Simulation summary

Calculations on Si-site Al (AlSi) in ordered Si0.5Ge0.5 (space group Pmma) (-1.2% (100) biaxial strain ({110} of the parent cubic lattice), 1 out of 16 replaced) with GFN1-xTB (tight binding) yield a computed E_LUMO − E_HOMO of 0.000 eV.